Calculated properties

gaseous Bi(SH)2 (name: bis(sulfanyl)bismuth) was studied in binary-encounter-Bethe (BEB) theory on G0W0 levels//ωB97X-D3(BJ) (remark: this method missed its lab check), where its peak total electron-impact ionization cross section equals 14.3 Å².
Within rev-vdW-DF2//r²SCAN+rVV10, the etch step (*O)3Si(OSi(CH3)3) + HF(g) + HF(g) → (*O)2SiF(OSi(CH3)3) + *OH + HF(g) (HF breaking the Si-O back bond, with a second HF as the proton's relay) on a-SiO2 slab with a trimethylsilyloxy surface density of 2.1/nm² and a surface OH density of 2.1/nm² (reacting Si initially has O nearest neighbors at 1.60, 1.60, 1.66 and 1.66 Å and loses its bond to the one at 1.66 Å, 1.45 nm² cell) (remark: r2SCAN+rVV10 missed its lab check on barriers; one patch of a glass that a learned potential made; one site of one small amorphous model; the reference surface relaxed to a lower form) is found to have an activation barrier (from the adsorbed state) of 0.83 eV, a transition-state energy (relative to the separated reactants) of -0.10 eV and a reverse barrier (from the adsorbed products) of 1.17 eV.
A Si atom (bonded to 3 Si at 2.35 to 2.49 Å; 2.1 Å from the defect's centre; 7.5 Å into the Si0.75Ge0.25 from the other interface) at a Si vacancy (charge 0; 7.6 Å into the Si0.75Ge0.25 from the interface) in a stack of Si0.75Ge0.25 biaxially strained to match the underlying Si(001) substrate was studied in PBEsol ΔSCF on HSE06 geometries (remark: atoms' shifts narrowly missed their lab check; one small model of the interface; the frozen core made Si's shifts 12% too large in test molecules), where its core-level Si 2p binding-energy shift (relative to the same atom without the defect) equals -0.11 eV, its initial-state part of the Si 2p shift (relative to the same atom without the defect) equals 0.34 eV and its final-state (screening) part of the Si 2p shift (relative to the same atom without the defect) equals -0.45 eV.
Within DD-r²SCAN, a substitutional Sb impurity at the Zn site (Sb_Zn) in wurtzite zinc oxide (spin state with total moment 0 μB for defect charge +3 and 1 μB for defect charge +2, metastable form of the defect at charge +3) (remark: one charge is never the lowest (negative U)) is found to have a mass-weighted displacement ΔQ between the charge states (+3/+2) of 2.57 amu^½ Å and a largest displacement of an atom between the charge states (+3/+2) of 0.16 Å.
Within DD-PBE0 on HSE06 geometries, the F-Ga pair (F_i–Ga_Zr) in monoclinic zirconia [P21/c] (charge -1, spin 1/2, about C1 symmetry, nucleus: Ga with 4 O at 1.90 to 1.97 Å, part of the defect, 3.56 Å from the atom with the most spin) (remark: this charge is never the stable one; the isotropic part lacks core polarization) is found to have an isotropic ⁶⁹Ga hyperfine coupling a of -0.71 MHz and an axial ⁶⁹Ga hyperfine coupling b (A∥ = a + 2b) of 0.28 MHz.
Within DFT-r2SCAN, an O atom (bonded to 2 In, 1 Ga and 1 Zn; 2.77 Å from the defect) at an O vacancy holding one H (charge -1; as H on metal; the missing O was bonded to 2 In and 1 Ga; nearest metals In at 1.9 Å, Ga at 1.9 Å, In at 2.4 Å, Zn at 2.6 Å and Zn at 3.3 Å) in amorphous In-Ga-Zn oxide (In:Ga:Zn = 2:1:3) (remark: not checked against measurements; a learned potential made the glass; it may ionize in a larger cell; metals trap two of the electrons, and in HSE06 such forms are almost never as stable as charge +1; without the cell's charged background, about 0.2 eV higher per unit of positive charge; with the core hole its sign may differ) is found to have an initial-state O 1s binding-energy shift (relative to its element's mean in the defect-free film) of 0.44 eV and an initial-state O 1s binding-energy shift (relative to the same atom without the defect) of -0.07 eV.
an O vacancy complexed with NH near the m-HfO2(001)/a-SiO2 heterointerface (m-HfO2 side of interface 1, defect-interface separation 0.7 Å) was studied in TASK (remark: one site in one model; one charge is only metastable; the passivant doesn't stay bonded at the defect; includes a wider rearrangement of the stack; the same calculation in HSE06 missed its lab check), where its transition level above valence band of monoclinic HfO2 (+6/+5) equals -0.25 eV.
the protolytic cleavage of a ligand from PtF6 by CH3CH(CH3)OH yielding Pt(CH3CH(CH3)O)F5 and HF in the gas phase was studied in PW6B95-D3(BJ) on a saddle from the learned potential OrbMol-v2 (remark: not checked against measurements; DFT didn't confirm this saddle; strong spin-orbit coupling is left out), where its transition-state electronic energy relative to the separated reactants (triplet path, step 1 of 2) equals -50.7 kJ/mol.
Zn-for-Zr substitution in amorphous Ni50Zr50 (averaged over the different sites) was studied in DFT-r2SCAN (remark: not checked against measurements; a learned potential made the glass; only 1 site gave a value; sites were chosen for an easy hop of the host's atom), where its binding energy to a neighbouring Zr vacancy (positive if they attract) equals -0.15 eV and its barrier to hop into a neighbouring Zr vacancy equals 0.26 eV.
An O atom (bonded to 2 In and 1 Ga; 2.80 Å from the defect) at an O vacancy (charge 0; the missing O was bonded to 1 In and 2 Ga; nearest metals Ga at 1.5 Å, Ga at 1.7 Å, In at 2.7 Å, Ga at 3.3 Å and Zn at 3.6 Å) in amorphous In-Ga-Zn oxide (In:Ga:Zn = 3:2:1) was studied in DFT-r2SCAN (remark: such values missed their lab check; a learned potential made the glass), where its quadrupole coupling C_Q of ¹⁷O equals 5.11 MHz and its field-gradient asymmetry η equals 0.28.
Within harmonic transition-state theory on RPBE//rev-vdW-DF2, the surface step CH2C(CH)N* → CH2CN* + CH* on aluminum/copper-terminated η2-CuAl(001), cell axes b < c < a (remark: the surface itself rearranges) is found to have a log10 of the forward rate constant in s⁻¹ (200 °C) of -0.5, a log10 of the forward rate constant in s⁻¹ (300 °C) of 2.1 and a log10 of the forward rate constant in s⁻¹ (400 °C) of 3.8.
Within DFT-r2SCAN, an In atom (bonded to 5 O; to 6 O without the defect; 3.80 Å from the defect) at interstitial H (charge -1; as H on metal; nearest metals Zn at 1.7 Å, Zn at 1.8 Å, In at 2.9 Å, Zn at 3.0 Å and Zn at 3.2 Å) in a-In-Zn-O (cation ratio In:Zn = 1:2) (remark: not checked against measurements; a learned potential made the glass; usually not the lowest form at this charge; without the cell's charged background, about 0.2 eV higher per unit of positive charge; with the core hole its sign may differ) is found to have an initial-state In 1s binding-energy shift (relative to its element's mean in the defect-free film) of 0.17 eV and an initial-state In 1s binding-energy shift (relative to the same atom without the defect) of 0.02 eV.
Within HSE06 on r²SCAN geometries, molybdenum interstitial in amorphous Y2O3 (q = +5 e, Fermi level in mid-gap, arithmetic mean over the global-minimum sites of the cells) (remark: not checked against measurements; a learned potential made the glass; the glass settled further in some cells) is found to have a solution energy (against a free Mo atom) of -4.64 eV.
A substitutional Ta impurity at the Hf site (Ta_Hf) in ordered Hf0.5Zr0.5O2 [Pc] (polar orthorhombic phase, Hf and Zr in alternate (001) planes, charge -2, spin 1/2, about C1 symmetry, nucleus: Ta with 6 O at 2.06 to 2.36 Å, part of the defect and with the most spin) was studied in DFT-HSE06 (remark: transition-metal guests' couplings missed their lab check; this charge is never the stable one; the orbital term is left out, and may be large; the isotropic part lacks core polarization; in a test radical the isotropic part was over 25% off the all-electron value), where its axial ¹⁸¹Ta hyperfine coupling b (A∥ = a + 2b) equals 46.2 MHz.
2H-MoS2 (P63/mmc) with V on 3.12% of the Mo sites (5.8×10²⁰ cm⁻³) (bulk layered crystal, periodic array of neutral dopants, at the undoped r2SCAN+rVV10 lattice, no spin-orbit coupling) was studied in TASK on r²SCAN+rVV10 geometries (remark: not checked against measurements), where its energy of the conduction valley at K relative to the valley between Γ and K (undoped host) equals -0.072 eV and its change on doping in the energy of the conduction valley at K relative to the valley between Γ and K equals -0.012 eV.
Within transition-state theory with Eckart tunneling on r²SCAN-D4//ωB97X-D3(BJ), the gas-phase abstraction Rh(EtCp)(chd) + H → Rh(cyclo[CH2CHCHCHCHCH])(EtCp) + H2 (chd: 1,3-cyclohexadiene) (remark: not checked against measurements) is found to have a log10 of the rate constant in cm³ molecule⁻¹ s⁻¹ (100 °C, high-pressure limit) of -8.8, a log10 of the rate constant in cm³ molecule⁻¹ s⁻¹ (200 °C, high-pressure limit) of -9.0, a log10 of the rate constant in cm³ molecule⁻¹ s⁻¹ (300 °C, high-pressure limit) of -9.2 and a log10 of the rate constant in cm³ molecule⁻¹ s⁻¹ (400 °C, high-pressure limit) of -9.4.